DFT results

With transition-state theory on r²SCAN+rVV10, we obtain for diethyl sulfide adsorbed on clean (110) surface of tungsten (1.13 nm² cell) an E_a(molecular desorption, 250 °C) in the Arrhenius rate law of 2.41 eV, a log10 of the attempt frequency for molecular desorption in s⁻¹ at 250 °C of 17.4, a lg(k_des/s⁻¹), molecular desorption, T = 150 °C of -11.3, a lg(k_des/s⁻¹), molecular desorption, T = 250 °C of -5.8, a lg(k_des/s⁻¹), molecular desorption, T = 350 °C of -2.1 and a lg(k_des/s⁻¹), molecular desorption, T = 450 °C of 0.6.

With transition-state theory on ωB97M-V//r²SCAN+rVV10, we obtain for (cyclopentadienyl)tris(dimethylamido)hafnium adsorbed on a full inhibitor layer of pyrrole (bound by pyrrole + OH* → C4H4N* + H2O; 3.3 per nm²), less one molecule per cell, on amorphous HfO2 with 6.7 OH per 100 Å² of surface (1.19 nm² cell) (remark: not checked against measurements; one patch of a glass that a learned potential made; with estimated vibrations) an E_a(molecular desorption, 250 °C) in the Arrhenius rate law of 1.38 eV, a lg(k_des/s⁻¹), molecular desorption, T = 150 °C of 2.6, a lg(k_des/s⁻¹), molecular desorption, T = 250 °C of 5.8 and a lg(k_des/s⁻¹), molecular desorption, T = 350 °C of 7.9.

Calculations on MoOF4 adsorbed on a full inhibitor layer of butanethiol (bound by BuSH → C4H9S* + ½ H2; 5.6 per nm²) on clean (100) surface of TiN (1.78 nm² cell) with transition-state theory on optB88-vdW//r²SCAN+rVV10 (remark: not checked against measurements; its electronic state is in doubt; the adsorbed precursor is ionized, so this holds only at about one per cell; the reference layer relaxed to a lower form; with estimated vibrations) yield an E_a(molecular desorption, 400 °C) in the Arrhenius rate law of 0.59 eV, a lg(k_des/s⁻¹), molecular desorption, T = 250 °C of 10.2, a lg(k_des/s⁻¹), molecular desorption, T = 400 °C of 11.5 and a lg(k_des/s⁻¹), molecular desorption, T = 550 °C of 12.3.

With transition-state theory on rev-vdW-DF2//r²SCAN+rVV10, we obtain for tris(acetylacetonato)ruthenium adsorbed on a full inhibitor layer of bis(dimethylamino)dimethylsilane (bound by SiMe2(NMe2)2 + H* → SiC4H12N* + C2H7N; 2.1 per nm²), less one molecule per cell, on amorphous SiO2 with 4.1 OH per 100 Å² of surface (1.45 nm² cell) (remark: not checked against measurements; one patch of a glass that a learned potential made; the reference layer relaxed to a lower form; the slab has a lower form; with estimated vibrations) an E_a(molecular desorption, 250 °C) in the Arrhenius rate law of 0.98 eV, a lg(k_des/s⁻¹), molecular desorption, T = 150 °C of 7.6, a lg(k_des/s⁻¹), molecular desorption, T = 250 °C of 9.9 and a lg(k_des/s⁻¹), molecular desorption, T = 350 °C of 11.4.

Calculations on Mo(CO)6 adsorbed on a full inhibitor layer of butyltrihydroxysilane (bound by Si(nBu)(OH)3 + NH2* → SiC4H11O3* + NH3; 3.4 per nm²), less one molecule per cell, on amorphous Si3N4 with 4.3 NH2 and 4.3 NH per nm² (1.16 nm² cell) with transition-state theory on optB88-vdW//r²SCAN+rVV10 (remark: not checked against measurements; one patch of a glass that a learned potential made; the reference layer relaxed to a lower form; the slab has a lower form; with estimated vibrations) yield an E_a(molecular desorption, 250 °C) in the Arrhenius rate law of 1.00 eV, a lg(k_des/s⁻¹), molecular desorption, T = 150 °C of 4.5, a lg(k_des/s⁻¹), molecular desorption, T = 250 °C of 6.8 and a lg(k_des/s⁻¹), molecular desorption, T = 350 °C of 8.4.

Calculations on HfCl4 adsorbed on a full inhibitor layer of bis(dimethylamino)dimethylsilane (bound by SiMe2(NMe2)2 → SiC6H17N2* + ½ H2; 1.9 per nm²) on clean (0001) surface of ruthenium (1.57 nm² cell) with transition-state theory on rev-vdW-DF2//r²SCAN+rVV10 (remark: not checked against measurements; with estimated vibrations) yield an E_a(molecular desorption, 250 °C) in the Arrhenius rate law of 0.57 eV, a lg(k_des/s⁻¹), molecular desorption, T = 150 °C of 10.8, a lg(k_des/s⁻¹), molecular desorption, T = 250 °C of 12.1 and a lg(k_des/s⁻¹), molecular desorption, T = 350 °C of 13.0.

With transition-state theory on rev-vdW-DF2//r²SCAN+rVV10, we obtain for MoCl5 adsorbed on a full inhibitor layer of 1,3-diisopropylimidazol-2-ylidene (bound by IiPr → IiPr*; 0.9 per nm²) on amorphous Al2O3 with 7.2 OH per nm² (1.11 nm² cell) (remark: not checked against measurements; one patch of a glass that a learned potential made; the slab has a lower form; with estimated vibrations) an E_a(molecular desorption, 400 °C) in the Arrhenius rate law of 1.78 eV, a lg(k_des/s⁻¹), molecular desorption, T = 250 °C of 2.3, a lg(k_des/s⁻¹), molecular desorption, T = 400 °C of 6.1 and a lg(k_des/s⁻¹), molecular desorption, T = 550 °C of 8.5.

With transition-state theory on optB88-vdW//r²SCAN+rVV10, we obtain for Mo(C6H6)2 adsorbed on a full inhibitor layer of acetic acid (bound by AcOH → C2H3O* + O* + ½ H2; 3.9 per nm²), less one molecule per cell, on bare Mo(110) (1.54 nm² cell) (remark: not checked against measurements; a structure isn't fully relaxed; with estimated vibrations) an E_a(molecular desorption, 250 °C) in the Arrhenius rate law of 1.12 eV, a lg(k_des/s⁻¹), molecular desorption, T = 150 °C of 3.0, a lg(k_des/s⁻¹), molecular desorption, T = 250 °C of 5.6 and a lg(k_des/s⁻¹), molecular desorption, T = 350 °C of 7.3.